| Crystal | Symmetry | System | Theory | Remark | Result |
|---|---|---|---|---|---|
| beta-gallium oxide | C2/m | defect pair of fluorine at the oxygen position and a missing gallium atom, charge 0, spin 1, on the Ga site with 4 O at a mean 1.84 Å and the O site with 3 Ga at a mean 1.91 Å, about C1 symmetry, nucleus: Ga with 6 O at 1.89 to 2.03 Å, part of the defect, 3.69 Å from the atom with the most spin | HSE06 | the isotropic part lacks core polarization | isotropic hyperfine parameter a(⁶⁹Ga) -44.4 MHz; anisotropic part (A∥ − a_iso)/2 of the ⁶⁹Ga hyperfine interaction -1.18 MHz |
| P substitutional at the S site of freestanding single-layer GaS | - | - | rev-vdW-DF2 | such values missed their lab check | (+/0) charge transition level above the VBM -0.09 eV; (+/0) charge transition level below the CBM 2.52 eV; ε(+1/0) − E_vac -6.54 eV; (0/-) charge transition level above the VBM 0.95 eV; (0/-) charge transition level below the CBM 1.48 eV; ε(0/-1) − E_vac -5.49 eV |